Calculated properties

HSE06 run on hafnium dioxide [Pca2_1], Sc(Hf)-H(i) complex finished: metastable acceptor ionization energy (0/-1) = 5.67 eV, metastable E_c − ε(0/-1) = 0.42 eV, metastable ε(-1/-2) − E_v = 2.91 eV, metastable E_c − ε(-1/-2) = 3.18 eV